Calculated properties

Within r2SCAN meta-GGA, Sc2MgPd4Al (space group P4/mmm) is found to have a ħω_p of 5.85 eV, a √⟨v_F²⟩ of 6.45 ×10⁵ m/s, a product of electrical resistivity ρ and carrier mean free path λ of 9.62 ×10⁻¹⁶ Ω m², a plasma frequency along the direction where it is lowest of 5.75 eV, a highest plasma frequency ω_p in any direction of 5.91 eV and a resistivity × MFP along the best axis of 9.59 ×10⁻¹⁶ Ω m².